| Crystal | Symmetry | Case | Functional | Remark | Result |
|---|---|---|---|---|---|
| gaseous NbF4(NEtMe) | - | name: (ethylmethylamido)tetrafluoroniobium | binary-encounter-Bethe (BEB) theory on G0W0 levels//ωB97X-D3(BJ) | not checked against measurements | 100 eV total electron ionisation (EI) cross-section 18.9 Å²; 200 eV total electron ionisation (EI) cross-section 16.3 Å²; 500 eV total electron ionisation (EI) cross-section 10.2 Å²; 1000 eV total electron ionisation (EI) cross-section 6.38 Å² |
| thermal ALD of ZrAl3 on Al-terminated D023-ZrAl3(110) from Zr(N(CH3)2)4, then Al(CH3)3 | - | doses: 10 Pa for 2 s then 100 Pa for 10 s, with 5 s purges | a mean-field microkinetic model on rev-vdW-DF2 (worse than guessing on published processes) | this model missed its lab check; growth from the precursor alone may be false; the model has no sink for the precursor's carbon, so any that stays limits growth; saturation is unsure, as dense layers rebuild the surface; the cycles deposit an excess of the co-reactant's metal, with solid C favoured; the co-reactant alone keeps depositing its own metal; the precursor alone deposits more if its residues can form a compound | net Al gain per ALD cycle at a substrate temperature of 400 °C 3.9 atoms/nm²; net Zr gain per ALD cycle at a substrate temperature of 400 °C 0.00 atoms/nm² |
| monoclinic hafnium dioxide | P2$_{1}$/c | nitrogen-tantalum pair (N$_{O}$–Ta$_{Hf}$), charge 0, on the O site with 4 Hf at 2.14 to 2.25 Å, atom: Hf with 6 O at 2.04 to 2.27 Å and 1 N at 2.17 Å, 2.2 Å from the defect | PBEsol ΔSCF on r2SCAN geometries | such values missed their lab check, which had only other elements; the frozen core may make Hf's shifts 10 to 20% too large | ΔBE(Hf 4f) vs. defect-free bulk -0.29 eV |
| hydrogen interstitial near the heterointerface of an amorphous La$_{2}$O$_{3}$ film on amorphous SiO$_{2}$ | - | 3.5 Å deep in the amorphous SiO$_{2}$ measured from interface #2, number of bonds: 1 to O for charge +1 e, 1 to Si for charge -1 e | hybrid DFT (HSE06) | one site in one model; a metastable level; its depth differs with its charge; this method missed its lab check; includes rebonding | ΔQ (0/-1) 9.6 amu^½ Å |
| O$_{3}$ on fluorinated bixbyite In$_{2}$O$_{3}$(111) (10.1 F/nm²) | - | associative (non-dissociative) adsorption at 0.56 nm⁻² | r2SCAN+rVV10 | one of several forms of this termination | surface distortion energy 0.14 eV; ΔE$_{def}$ of the adsorbate 0.04 eV; ΔE$_{int}$ of the deformed adsorbate and slab -0.90 eV; nonlocal dispersion contribution to the adsorption energy -0.21 eV; change in zero-point vibrational energy on adsorption 0.05 eV; highest-frequency harmonic mode of the adsorbate 1260 cm⁻¹ |
| 4H-silicon carbide | - | magnesium-magnesium pair (Mg$_{Si}$–Mg$_{Si}$), most stable configuration of each charge state | DD-r2SCAN | the spin is unsure; not checked against measurements | lowest of the three principal elastic dipole components, charge +1, Fermi level pinned to the VBM (positive = lattice dilation) 19.3 eV; middle eigenvalue of the elastic dipole tensor, charge state +1, E$_{F}$ at the valence band maximum (positive for lattice expansion) 22.7 eV; maximum eigenvalue of the elastic dipole tensor P$_{ij}$ for q = +1 and E$_{F}$ = E$_{VBM}$ (positive = expansive) 24.1 eV |
| Si(100)-(2×1), with one H on each dimer atom | - | one impact of a neutral 50 eV Ar atom, incident at 75° from the normal, on a line that passes 1.61 Å from H 1.4 Å above the top and 0.75 Å from H 1.4 Å above the top, slab at 0 K | r2SCAN molecular dynamics | one trajectory, not a mean | kinetic energy of the remaining atoms at the end of the simulation (349 fs) 4.66 eV; final ΔE$_{pot}$ (t = 349 fs) 6.03 eV; energy dissipated by the damping representing the surrounding solid by the end of the 349 fs run 3.20 eV |
| a-SiO$_{2}$ at a surface coverage of 4.1 OH/nm² | - | reaction O-H* + O-Pd(acac)* → (O)2Pd* + Hacac (later ligand exchange; following O-H* + Pd(acac)2 → O-Pd(acac)* + Hacac; the grafted Pd is bonded to one O and one OH of the surface), slab area 1.45 nm² per cell | rev-vdW-DF2//r2SCAN+rVV10 | not checked against measurements; may be largely strain; one patch of a glass that a learned potential made | E$_{des}$ of the gas-phase product 2.56 eV |
| tetragonal ditantalum silicide | I4/mcm | unsupported nanowire of diameter 0.45 nm with its axis along [100], made, 6 atoms per unit cell, composition Ta$_{4}$Si$_{2}$ | PBEsol on rescaled r2SCAN geometries | not checked against measurements | E − E$_{bulk}$ per atom at 0 K 2.612 eV atom⁻¹; excess energy per unit nominal surface area at 0 K 2.93 J m-2 |
| EtSH adsorbed on bare diamond(100), with symmetric dimers (2×1) | - | coverage 0.99 per nm², reacted: split into C2H5S (on C) and H (on C), 1 S-H bond opened | RPBE-D3//r2SCAN+rVV10 | the same calculation in r2SCAN+rVV10 missed its lab check; other products may be lower | reaction energy for chemisorption from the gas, with reaction at the surface (negative = exothermic) -3.46 eV |
| gas-phase reaction BCl(OCH$_{3}$)$_{2}$ + CH$_{3}$OH → B(OCH$_{3}$)$_{3}$ + HCl | - | - | transition-state theory with Eckart tunneling on PBE0-D3(BJ)//ωB97X-D3(BJ) | the same calculation in ωB97M-V missed its lab check on rates | decadic logarithm of the reaction rate constant in cm³ per molecule per second at 100 °C in the high-pressure limit -18.5; decadic logarithm of the reaction rate constant in cm³ per molecule per second at 200 °C in the high-pressure limit -17.7; decadic logarithm of the reaction rate constant in cm³ per molecule per second at 300 °C in the high-pressure limit -17.2; decadic logarithm of the reaction rate constant in cm³ per molecule per second at 400 °C in the high-pressure limit -16.8 |
| ML PtSe$_{2}$/ML Al$_{2}$Se$_{3}$ vdW heterostructure (Al$_{2}$Se$_{3}$ in the polar α-In$_{2}$Se$_{3}$ phase) | - | cells: 1×1 on 1×1, strained to fit: polar layer, polar-layer dipole: away from PtSe$_{2}$, contact side: sixfold (CN = 6) | rev-vdW-DF2 with spin-orbit coupling | not checked against measurements | VBO (PtSe$_{2}$ − polar layer) 0.961 eV; energy of the highest PtSe$_{2}$ valence state with respect to the vacuum underneath the polar layer -3.747 eV; CB offset of PtSe$_{2}$ measured from the polar layer's CB edge 0.584 eV; E$_{CBM}$(PtSe$_{2}$) − E$_{vac}$(below the polar layer) -2.586 eV |
| a-InGaZnO (In:Ga:Zn = 5:1:3) | - | In atom (bonded to 5 O; 2.83 Å from the defect) at an O vacancy (charge +2; the missing O was bonded to 1 In and 3 Zn; nearest metals Zn at 2.2 Å, In at 2.2 Å, Zn at 2.3 Å, Zn at 2.3 Å and In at 2.8 Å) | HSE06 on r2SCAN geometries | such values missed their lab check, which had only other elements; a learned potential made the glass | ¹¹⁵In quadrupolar coupling constant C_Q 324 MHz |
| bare W(110) | - | adsorbed product of the step AlMe* → Al* + Me* (earlier: AlMe3 monomer dissociates at its bond to Me, then the fragment gives Me to the face), coverage 0.88 per nm² | r2SCAN on r2SCAN+rVV10 geometries | the product may have lower forms | adsorbate-modified work function 3.93 eV |
| bare AlN (10$\bar{1}$0) substrate | - | F atom (bonded to Al of the surface) of reacted BF3 (split into BF2 (on Al and N) and F (on Al)), coverage = 1.08/nm2 | r2SCAN on r2SCAN+rVV10 geometries | other products may be lower | F Bader charge (ground state) -0.86 e; net Bader charge of the core-ionized fluorine atom, core-hole charge included -0.01 e; ΔN$_{Bader}$ of the adsorbate (core-hole state minus ground state, overestimates charge transfer) 0.13 |
| amorphous In-Ga mixed oxide with a molar In-to-Ga ratio of 1:1 | - | Ga atom (bonded to 4 O; 3.00 Å from the defect) at interstitial H (charge +1; as a hydroxyl; nearest metals Ga at 2.4 Å, Ga at 2.4 Å, In at 2.8 Å, In at 2.9 Å and Ga at 3.0 Å) | DFT (r2SCAN) | such values missed their lab check; a learned potential made the glass; includes a lasting rearrangement of the glass | ⁷¹Ga C_Q 18.1 MHz; η$_{Q}$ 0.50 |
| amorphous Ga-Zn oxide (Ga:Zn = 1:2) | - | Zn atom (bonded to 3 O at 1.84 to 1.99 Å), defect-free, quenched sample 6 | LAK on r2SCAN geometries | such values missed their lab check; a learned potential made the glass | ⁶⁷Zn quadrupole coupling constant (C_Q) 45.9 MHz |
| amorphous In-Ga-Zn oxide (In:Ga:Zn = 2:1:3) | - | O atom (of a hydroxyl; neighbours Zn at 1.99 Å (which has 4 O), Zn at 2.02 Å (4 O), Zn at 2.02 Å (3 O); H at 1.001 Å; 1.0 Å from the defect) at interstitial H (charge -1; as a hydroxyl; nearest metals Zn at 2.1 Å, Zn at 2.3 Å, Zn at 2.4 Å, In at 2.5 Å and In at 2.7 Å) | DFT (r2SCAN) | such values missed their lab check; a learned potential made the glass; the structure isn't a minimum in HSE06; metals trap two of the electrons, and in HSE06 such forms are almost never as stable as charge +1; includes a lasting rearrangement of the glass | ¹⁷O NMR quadrupolar coupling parameter C_Q -3.98 MHz; η$_{Q}$ 0.26 |
| the reactant complex of the gas-phase protolysis Ta(CH3O)(CH3)2Cl2 + CH3OH → Ta(CH3O)2(CH3)Cl2 + CH4 | - | singlet | ωB97X-D3(BJ) | - | S$_{rel}$ (298 K, 1 bar, separated reactants as zero) -167.2 J/(mol K); Hirshfeld group charge Q of the atoms originating from the first reactant -0.21 e |
| rutile titania | P4$_{2}$/mnm | gallium-hydrogen pair (Ga$_{Ti}$–H$_{i}$), charge -1, spin 1/2, about C1 symmetry, nucleus: H with 1 O at 0.98 Å, part of the defect, 5.62 Å from the atom with the most spin | DD-PBE0 on HSE06 geometries | - | ¹H isotropic hyperfine coupling constant 0.00 MHz; T(¹H) (A∥ = A$_{iso}$ + 2T) 0.34 MHz; spin density integrated over the atom's Voronoi cell 0.000 electrons |
| clean TaC(100) surface with an adsorbed Bi_4 cluster | - | unreacted adsorbed state | r2SCAN+rVV10 | this method missed its lab check | flat-lying to heaped or upright conversion energy 1.00 eV |
| amorphous In-Ga mixed oxide with a molar In-to-Ga ratio of 1:2 | - | O atom (bonded to 2 In and 1 Ga; 3.77 Å from the defect) at interstitial H (charge -1; as a hydroxyl; nearest metals In at 2.5 Å, In at 2.5 Å, In at 2.5 Å, Ga at 2.9 Å and Ga at 3.1 Å) | HSE06 on r2SCAN geometries | such values missed their lab check; a learned potential made the glass; metals trap two of the electrons, and in HSE06 such forms are almost never as stable as charge +1; includes a lasting rearrangement of the glass | ¹⁷O NMR quadrupolar coupling parameter C_Q 5.23 MHz |
| loss of one O atom from adsorbed HCOOH to the Rh(111) surface, leaving CHOH* and O*, at a fluorine precoverage of 9.9 atoms per nm² | - | cell cross-section 1.01 nm^2 | harmonic transition-state theory on r2SCAN+rVV10//rev-vdW-DF2 | the same calculation in rev-vdW-DF2 missed its lab check on clean surfaces' barriers; the barrier may be too high, as the path starts above the reactants' lowest state; only an estimate, as no saddle converged; the slab's lower magnetic state isn't used | log10(k$_{f}$/s⁻¹) at 200 °C -14.7; log10(k$_{f}$/s⁻¹) at 300 °C -10.0; log10(k$_{f}$/s⁻¹) at 400 °C -6.6; log10 of the site-normalized backward rate constant in s⁻¹ at unit coverages, 300 °C -3.1; log10 of the unblocked reaction probability per gas-surface encounter at 300 °C (no blocking by the layer) -13.1 |
| bare InP(110) slab | - | recoil ejection of P from the surface, P recoil perpendicular to and away from the surface, site 0.01 Å below the outermost atom, 3 P–In surface bonds, cell area 1.47 nm², 0 K | r2SCAN+rVV10 on r2SCAN geometries | not checked against measurements | energy to remove a neutral P atom to infinity without relaxation 5.57 eV |
| initially bare cubic TaN(100), after adsorbing 7.8 O per nm² | - | reaction 1/2 O2(g) → O(surface), 0.77 nm² cell | RPBE//r2SCAN+rVV10 | not checked against measurements; a rebuilt layer, which a real surface needn't reach; r2SCAN+rVV10's magnetism here may be an artefact; the starting surface has a lower form | mean differential reaction energy over the range from zero to this coverage -3.86 eV; interval-averaged reaction energy (coverage from 5.2/nm² to the current coverage) -3.92 eV |
| gas-phase dissociative ionization e⁻ + Ni(CO)2(NCMe) → Ni(CO)(NCMe)⁺ + CO + 2 e⁻ | - | NCMe: acetonitrile | PBE0-D3(BJ)//ωB97X-D3(BJ) | not checked against measurements | 0 K thermochemical threshold energy 7.47 eV |
| CO⁺ + Mn(CF$_{3}$)(CO)$_{3}$ + 2e⁻ fragmentation channel of gas-phase Mn(CF$_{3}$)(CO)$_{4}$ under electron impact | - | - | B2GP-PLYP-D3(BJ)//ωB97X-D3(BJ) | not checked against measurements | 0 K thermochemical threshold energy 15.74 eV |
| the reaction WO2Cl2* → WO2Cl* + Cl* on Si-terminated tetragonal WSi2(112) precovered with 5.6 I per nm² | - | 1.24 nm² cell | harmonic transition-state theory on r2SCAN+rVV10//rev-vdW-DF2 | the same calculation in rev-vdW-DF2 missed its lab check on clean surfaces' barriers; the surface itself rearranges; the layer rearranges into a lower form than its reference; an adsorbed state may be short-lived; the saddle has no imaginary mode on a rigid slab; counts from the reactant's rearranged layer; the top may be too high, as its layer is in a higher form than the reactant's; may include a further rebuilding of the surface; may be too fast, as any rise to the separated fragments isn't counted | log10(k$_{f}$/s⁻¹) at 200 °C 6.8; log10(k$_{f}$/s⁻¹) at 300 °C 7.8; log10(k$_{f}$/s⁻¹) at 400 °C 8.5 |
| step in which adsorbed CCH$_{2}$CHCCCHCHC and adsorbed O react to give adsorbed CCHCHCCCHCHC and adsorbed OH on Ir(100) | - | - | harmonic transition-state theory on r2SCAN+rVV10//rev-vdW-DF2 | the same calculation in rev-vdW-DF2 missed its lab check on barriers; a much lower path may exist | log10 of the forward rate constant in s⁻¹ at 200 °C, per site at unit coverages -2.1; log10 of the forward rate constant in s⁻¹ at 300 °C, per site at unit coverages 0.7; log10 of the forward rate constant in s⁻¹ at 400 °C, per site at unit coverages 2.6; log10 of the site-normalized backward rate constant in s⁻¹ at unit coverages, 300 °C -2.2 |
| m-ZrO$_{2}$ (111) slab in vacuum (P21/c, 6 cation layers) | - | bare film, 1 Zr replaced by Si per 49 Å², dopants one cation layer below the surface | one-shot HSE06 on r2SCAN+rVV10 orbitals and geometries | the same calculation in r2SCAN+rVV10 missed its lab check | energy change on moving Si from the middle of the film to this site (negative if favorable) -0.616 eV per Si |
| As DB (backed by 2 Ga + 1 In) near the Al$_{2}$O$_{3}$/In$_{0.5}$Ga$_{0.5}$As(110) interface | - | 1.0 Å into the In0.5Ga0.5As from interface 1, the upper (110) face of In0.5Ga0.5As against Al2O3, total charge 0, reaction: among the atoms of As• + HF, a step that breaks As-H and forms As-H | LC-ωPBE + transition-state theory with a kT/h prefactor | one path at one site in one model; a more direct path may be much lower; not checked against measurements | log10 k_−1 (k_−1 in s⁻¹, reverse step, ZPE-corrected) at 125 °C -18.1; log10 k_−1 (k_−1 in s⁻¹, reverse step, ZPE-corrected) at 400 °C -5.2 |
| Si$_{3}$N$_{4}$/GaN structure with polar interfaces | - | Ga atom (bonded to 3 N at 1.98 to 2.06 Å and 1 Ga at 2.61 Å; 1.8 Å from the defect's centre; 6.1 Å into the GaN from the interface at the Ga face (0001) of GaN) at an N vacancy (charge -1; 6.0 Å into the GaN from the interface at the N face (000-1) of GaN) in a stack | PBEsol ΔSCF on HSE06 geometries | atoms' shifts narrowly missed their lab check; one small model of the interface | Ga 2p core-level shift relative to the mean binding energy inside defect-free GaN -0.84 eV; initial-state part of ΔE$_{B}$(Ga 2p) w.r.t. the mean E$_{B}$ of interior sites in GaN with the defect absent -0.33 eV; final-state contribution to the Ga 2p binding-energy shift relative to the mean line inside defect-free GaN -0.51 eV |